[PBEsol] tetragonal lithium magnesium phosphide (LiMgP) (P4/nmm, no. 129): shear modulus (Hill average) = 47.64 GPa, Young's modulus (Hill average) = 113.1 GPa, elastic constant C11 = 142.8 GPa, elastic constant C12 = 14.69 GPa, elastic constant C13 = 28.29 GPa, elastic constant C33 = 114.8 GPa